First-principles data

Crystal	Space group	Functional	Result
orthorhombic LaIrPtGa5 intermetallic	Imm2	r²SCAN	field gradient Vzz (Ir) 3.41 ×10²¹ V/m²; field gradient's asymmetry (Ir) 0.94
tetragonal ScIrAl5 intermetallic	P4/mmm	r²SCAN	field gradient Vzz (Ir) 8.20 ×10²¹ V/m²; field gradient's asymmetry (Ir) 0.00
SrHgI2	R-3m	r2SCAN+rVV10	field gradient Vzz (Hg) -1.09 ×10²¹ V/m²; field gradient's asymmetry (Hg) 0.00
tetragonal CuAu2Zn intermetallic	P4/mmm	r²SCAN	field gradient Vzz (Au) -9.18 ×10²¹ V/m²; field gradient's asymmetry (Au) 0.60
IrPSe	Pbca	r²SCAN	field gradient Vzz (Ir) 5.52 ×10²¹ V/m²; field gradient's asymmetry (Ir) 0.65; quadrupole coupling size (Ir) 109 MHz; highest NQR line (Ir) 58.2 MHz
tetragonal La2Rh3AuSn4 intermetallic	P-4m2	r²SCAN	field gradient Vzz (Au) 4.05 ×10²¹ V/m²; field gradient's asymmetry (Au) 0.00
hexagonal Ca2Rh3Ir intermetallic	P6_3/mmc	r²SCAN	field gradient Vzz (Ir) -13.1 ×10²¹ V/m²; field gradient's asymmetry (Ir) 0.00; quadrupole coupling size (Ir) 259 MHz; highest NQR line (Ir) 129 MHz
orthorhombic LiTl2HgBr5 (lithium thallium mercury bromide)	Cmc2_1	r2SCAN+rVV10	field gradient Vzz (Hg) -12.5 ×10²¹ V/m²; field gradient's asymmetry (Hg) 0.57
orthorhombic Ni3IrCu2 intermetallic	Fddd	r²SCAN	field gradient Vzz (Ir) 1.95 ×10²¹ V/m²; field gradient's asymmetry (Ir) 0.97; quadrupole coupling size (Ir) 38.4 MHz; highest NQR line (Ir) 22.0 MHz; field gradient's asymmetry (Cu) 0.05
W2RhIr	Pmm2	r²SCAN	field gradient Vzz (Ir) -6.00 ×10²¹ V/m²; field gradient's asymmetry (Ir) 0.24; quadrupole coupling size (Ir) 118 MHz; highest NQR line (Ir) 59.7 MHz
tetragonal Y2Pd9Pt intermetallic	P4/mmm	r²SCAN	field gradient Vzz (Pt) -8.16 ×10²¹ V/m²; field gradient's asymmetry (Pt) 0.00
hexagonal NbNiIr intermetallic	P6_3/mmc	r²SCAN	field gradient Vzz (Ir) -24.9 ×10²¹ V/m²; field gradient's asymmetry (Ir) 0.00; quadrupole coupling size (Ir) 492 MHz; highest NQR line (Ir) 246 MHz